First-principles data

Task: estimate the PET-OMat-S (machine-learned potential) result for CoSb2 (Pa-3).
Answer: bulk modulus K 99 GPa

Q: What does r2SCAN meta-GGA give for C2SiW (P3m1)?
A: The bulk modulus K is 245 GPa.

Task: estimate the PET-OMat-S (machine-learned potential) result for Al7Pb (P4/mmm).
Answer: bulk modulus K 55 GPa

Q: What does PET-MAD-S 1.6 (machine-learned potential) give for C2SiZr (P3m1)?
A: The bulk modulus K is 165 GPa.

Task: estimate the PET-OMat-S (machine-learned potential) result for cubic perovskite barium zirconate.
Answer: bulk modulus K 148 GPa

Task: estimate the SevenNet-0 (machine-learned potential) result for HfN5Nb2Ta2 (I4mm).
Answer: bulk modulus K 317 GPa

Task: estimate the r2SCAN meta-GGA result for KI (Pm-3m).
Answer: bulk modulus K 15 GPa
Measurements on it find a bulk modulus of 24.2 GPa (8-coordinate, high-pressure phase).

Task: estimate the PET-OMat-S (machine-learned potential) result for Cd2AsI (R3m).
Answer: bulk modulus K 18 GPa

Q: What does SevenNet-0+D3(BJ) (machine-learned potential) give for ordered InGa0.5Al0.5O3 (R3)?
A: The bulk modulus K is 183 GPa.

Task: estimate the EAM (force field) result for WMoNi3Al7 (P312) (remark: doubtful: it relaxed to a cell whose proportions differ from the given one's by over 8%).
Answer: bulk modulus K 85 GPa

Task: estimate the PET-OMat-S (machine-learned potential) result for Hg3S2Te (P3m1).
Answer: bulk modulus K 41 GPa

Task: estimate the DFT-LDA result for P4Sn3 (P63/m).
Answer: bulk modulus K 45 GPa

Q: What does GGA-PBEsol give for Mg3SSe2 (P3m1)?
A: The bulk modulus K is 51 GPa.

Q: What does GGA-PBEsol give for yttrium scandate (P63/mmc)?
A: The bulk modulus K is 163 GPa.

Q: What does MACE-MPA-0 (machine-learned potential) give for HfTiNbN3 (Cmmm)?
A: The bulk modulus K is 279 GPa.

Task: estimate the EAM (force field) result for Ta2W3 (C2/m).
Answer: bulk modulus K 258 GPa